Computed values

[r2SCAN+U] AgNi(SO4)2 (P-1): vibrational free energy F_vib at T = 50 K = 88 meV/atom, vibrational free energy F_vib at T = 100 K = 86 meV/atom, vibrational free energy F_vib at T = 200 K = 76 meV/atom, vibrational free energy F_vib at T = 298 K = 59 meV/atom, vibrational free energy F_vib at T = 600 K = -23 meV/atom, vibrational free energy F_vib at T = 1000 K = -184 meV/atom
[r2SCAN+rVV10] BiInTe (bismuth indium telluride) (Pnma): vibrational free energy F_vib at T = 50 K = 15 meV/atom, vibrational free energy F_vib at T = 100 K = 6 meV/atom, vibrational free energy F_vib at T = 200 K = -27 meV/atom, vibrational free energy F_vib at T = 298 K = -72 meV/atom, vibrational free energy F_vib at T = 600 K = -255 meV/atom, vibrational free energy F_vib at T = 1000 K = -558 meV/atom
[r2SCAN+rVV10] BaTe₂F₁₀ (C2/c): vibrational free energy F_vib at T = 50 K = 47 meV/atom, vibrational free energy F_vib at T = 100 K = 44 meV/atom, vibrational free energy F_vib at T = 200 K = 28 meV/atom, vibrational free energy F_vib at T = 298 K = 3 meV/atom, vibrational free energy F_vib at T = 600 K = -112 meV/atom, vibrational free energy F_vib at T = 1000 K = -322 meV/atom
[r2SCAN] Li₂Cu₂TeO₆ (C2/m): vibrational free energy F_vib at T = 50 K = 67 meV/atom, vibrational free energy F_vib at T = 100 K = 66 meV/atom, vibrational free energy F_vib at T = 200 K = 57 meV/atom, vibrational free energy F_vib at T = 298 K = 42 meV/atom, vibrational free energy F_vib at T = 600 K = -42 meV/atom, vibrational free energy F_vib at T = 1000 K = -208 meV/atom
[r2SCAN+rVV10] MgGa2Se2S2 (R-3m): vibrational free energy F_vib at T = 50 K = 37 meV/atom, vibrational free energy F_vib at T = 100 K = 34 meV/atom, vibrational free energy F_vib at T = 200 K = 17 meV/atom, vibrational free energy F_vib at T = 298 K = -9 meV/atom, vibrational free energy F_vib at T = 600 K = -133 meV/atom, vibrational free energy F_vib at T = 1000 K = -356 meV/atom
[r2SCAN] Y₃RhO₆ (yttrium rhodium oxide) (R3̄): vibrational free energy F_vib at T = 50 K = 62 meV/atom, vibrational free energy F_vib at T = 100 K = 61 meV/atom, vibrational free energy F_vib at T = 200 K = 52 meV/atom, vibrational free energy F_vib at T = 298 K = 36 meV/atom, vibrational free energy F_vib at T = 600 K = -51 meV/atom, vibrational free energy F_vib at T = 1000 K = -222 meV/atom
[r2SCAN] Ni₃PdSi₄ (nickel palladium silicide) (P2₁/m): vibrational free energy F_vib at T = 50 K = 46 meV/atom, vibrational free energy F_vib at T = 100 K = 44 meV/atom, vibrational free energy F_vib at T = 200 K = 32 meV/atom, vibrational free energy F_vib at T = 298 K = 11 meV/atom, vibrational free energy F_vib at T = 600 K = -94 meV/atom, vibrational free energy F_vib at T = 1000 K = -291 meV/atom
[r2SCAN+rVV10] monoclinic NbTe2 (C2/m): vibrational free energy F_vib at T = 50 K = 25 meV/atom, vibrational free energy F_vib at T = 100 K = 19 meV/atom, vibrational free energy F_vib at T = 200 K = -4 meV/atom, vibrational free energy F_vib at T = 298 K = -39 meV/atom, vibrational free energy F_vib at T = 600 K = -190 meV/atom, vibrational free energy F_vib at T = 1000 K = -449 meV/atom
[r2SCAN] Mg₂ScNbO₆ (magnesium scandium niobium oxide) (R3): vibrational free energy F_vib at T = 50 K = 71 meV/atom, vibrational free energy F_vib at T = 100 K = 71 meV/atom, vibrational free energy F_vib at T = 200 K = 64 meV/atom, vibrational free energy F_vib at T = 298 K = 52 meV/atom, vibrational free energy F_vib at T = 600 K = -23 meV/atom, vibrational free energy F_vib at T = 1000 K = -178 meV/atom
[r2SCAN] SrVHTeO₆ (P2₁/c): vibrational free energy F_vib at T = 50 K = 89 meV/atom, vibrational free energy F_vib at T = 100 K = 87 meV/atom, vibrational free energy F_vib at T = 200 K = 76 meV/atom, vibrational free energy F_vib at T = 298 K = 58 meV/atom, vibrational free energy F_vib at T = 600 K = -32 meV/atom, vibrational free energy F_vib at T = 1000 K = -203 meV/atom
[r2SCAN] Rb2NaHoF6 (I4/m): vibrational free energy F_vib at T = 50 K = 34 meV/atom, vibrational free energy F_vib at T = 100 K = 29 meV/atom, vibrational free energy F_vib at T = 200 K = 7 meV/atom, vibrational free energy F_vib at T = 298 K = -25 meV/atom, vibrational free energy F_vib at T = 600 K = -164 meV/atom, vibrational free energy F_vib at T = 1000 K = -407 meV/atom
[r2SCAN+U] MnVP2O7 (C2): vibrational free energy F_vib at T = 50 K = 90 meV/atom, vibrational free energy F_vib at T = 100 K = 89 meV/atom, vibrational free energy F_vib at T = 200 K = 81 meV/atom, vibrational free energy F_vib at T = 298 K = 67 meV/atom, vibrational free energy F_vib at T = 600 K = -7 meV/atom, vibrational free energy F_vib at T = 1000 K = -157 meV/atom
[r2SCAN] delafossite LuAgO₂ (R3̄m): vibrational free energy F_vib at T = 50 K = 50 meV/atom, vibrational free energy F_vib at T = 100 K = 46 meV/atom, vibrational free energy F_vib at T = 200 K = 29 meV/atom, vibrational free energy F_vib at T = 298 K = 4 meV/atom, vibrational free energy F_vib at T = 600 K = -112 meV/atom, vibrational free energy F_vib at T = 1000 K = -323 meV/atom
[r2SCAN] Eu₃(BO₃)₂ (C2/c): vibrational free energy F_vib at T = 50 K = 80 meV/atom, vibrational free energy F_vib at T = 100 K = 78 meV/atom, vibrational free energy F_vib at T = 200 K = 66 meV/atom, vibrational free energy F_vib at T = 298 K = 47 meV/atom, vibrational free energy F_vib at T = 600 K = -46 meV/atom, vibrational free energy F_vib at T = 1000 K = -220 meV/atom
[r2SCAN] SrZnOS (Cmc21): vibrational free energy F_vib at T = 50 K = 42 meV/atom, vibrational free energy F_vib at T = 100 K = 39 meV/atom, vibrational free energy F_vib at T = 200 K = 24 meV/atom, vibrational free energy F_vib at T = 298 K = -1 meV/atom, vibrational free energy F_vib at T = 600 K = -119 meV/atom, vibrational free energy F_vib at T = 1000 K = -333 meV/atom
[r2SCAN] Be4Si2O7(OH)2 (Cmc21): vibrational free energy F_vib at T = 50 K = 133 meV/atom, vibrational free energy F_vib at T = 100 K = 133 meV/atom, vibrational free energy F_vib at T = 200 K = 130 meV/atom, vibrational free energy F_vib at T = 298 K = 122 meV/atom, vibrational free energy F_vib at T = 600 K = 73 meV/atom, vibrational free energy F_vib at T = 1000 K = -40 meV/atom